Computed values

| Formula | Space group | System | Functional | Remark | Ionization potential [eV] |
|---|---|---|---|---|---|
| ordered GeSe0.5Te0.5 | Pmc2_1, #26 | two-dimensional (2D) nanosheet, 2-layer-thick film | TASK | doubtful: the cells may differ in a second way, such as a distortion that only some of them made, so their differences needn't come from the stated change | 4.0 |